Computed values

## K6B2Sb2AsP (space group P1)
SevenNet-l3i5 (machine-learned potential) results
Voigt–Reuss–Hill shear modulus: 4.38 GPa
E$_{Hill}$: 11.84 GPa
Γ-point frequency of the computational cell's topmost phonon branch: 979.9 cm^-1
alloy formation enthalpy from the P1 parent compounds K$_6$B$_2$AsP$_3$ and K$_6$B$_2$Sb$_3$As: -6.102 meV/atom
ν$_H$: 0.353
longitudinal wave speed c$_L$ in a polycrystal: 2.783 km/s

## Nb$_4$CN (space group I$\bar{4}$m2, #119)
PET-OMAD-S (machine-learned potential) results
Voigt–Reuss–Hill shear modulus: 69.70 GPa
E$_{Hill}$: 186.9 GPa
second-order elastic constant C$_{11}$: 384.1 GPa
second-order elastic constant C$_{12}$: 157.1 GPa
second-order elastic constant C$_{13}$: 136.7 GPa
second-order elastic constant C$_{33}$: 215.2 GPa